| formula | symmetry | system | functional | m<sub>e</sub>* [m0] | experiment |
|---|---|---|---|---|---|
| ordered In<sub>0.5</sub>Ga<sub>0.5</sub>Se | P-6m2 | (0001)-plane biaxial strain: -0.8% | PBEsol+D3(BJ) | 0.10 | - |
| SnPbSSe | - | nanosheet, biaxial strain ε<sub>∥</sub> = +2.25% | DFT (PBE) | 0.15 | - |
| high quartz (silica) | - | - | DFT-LDA | 0.98 | SiO2 (amorphous): electron mass = 0.5 m_e (film, tunnelling effective mass, thermally grown thin oxide, Fowler-Nordheim tunnelling) |
| lithium aluminate | P4<sub>1</sub>2<sub>1</sub>2 | (001)-plane biaxial strain: -1.6% | DFT (PBEsol) | 0.47 | - |
| Sc<sub>2</sub>GeSiO<sub>7</sub> | Cm | - | mBJ | 3.02 | - |
| Rb5AgTe3 | P-62m | at 1 GPa | r2SCAN meta-GGA | 0.28 | - |
| BaAlBO<sub>3</sub>F<sub>2</sub> | P-62c | uniaxially strained by +1.5% along [0001], zero transverse strain | WC | 0.45 | - |
| InGaS2 | - | sheet, +2% biaxial strain in its plane | DFT (PBEsol) | 0.21 | - |